{"formula": "monoclinic HfO2", "case": "Si-vacancy pair (Si_Hf–V_O), O site surrounded by 3 Hf atoms averaging 2.08 Å away, m_tot(q = +2) = 0 μB, m_tot(q = +1) = 1 μB", "xc": "DD-r2SCAN", "remark": "one charge is never the lowest (negative U)", "transition level above valence band (+2/+1) [eV]": 4.70, "transition level below conduction band (+2/+1) [eV]": 1.88}